DFT results

w-aluminum nitride, Se_N, charge 0, spin 1/2, about Cs symmetry, nucleus: N with 4 Al at 1.88 to 1.89 Å, 1.89 Å from the atom with the most spin by DD-PBE0 on HSE06 geometries → isotropic ¹⁴N hyperfine coupling a 25.0 MHz, axial ¹⁴N hyperfine coupling b (A∥ = a + 2b) 1.27 MHz, quadrupole coupling eQVzz/h of ¹⁴N -0.46 MHz, net spin on the atom (in its Voronoi cell) 0.036 electrons
wurtzite gallium nitride (P6₃mc), Sr_Ga, charge +1, spin 1, about Cs symmetry, nucleus: N with 4 Ga at 1.92 to 1.96 Å, 2.84 Å from the atom with the most spin, mean of 2 alike by r²SCAN on HSE06 geometries (remark: in a test radical the isotropic part was over 25% off the all-electron value) → isotropic ¹⁴N hyperfine coupling a 2.70 MHz, axial ¹⁴N hyperfine coupling b (A∥ = a + 2b) 1.84 MHz